Within r2SCAN, of the electrons alone, SbI3Cl8 [P-1] is found to have an optical anisotropy Δn of 0.494 and a real part of the refractive index of 2.002.
Within r2SCAN, of the electrons alone, at long wavelengths, IrNa3F6 [R-3] is found to have an optical anisotropy Δn of 0.030 and a real part of the refractive index of 1.467.
Within r2SCAN, of the electrons alone, at long wavelengths, Ga4SiS4 [Pa-3] is found to have an optical anisotropy Δn of 0.000 and a real part of the refractive index of 2.707.
Within HSE06, of the electrons alone, at long wavelengths, TiNaKO3 [C2/c] is found to have an optical anisotropy Δn of 0.199 and a real part of the refractive index of 1.718.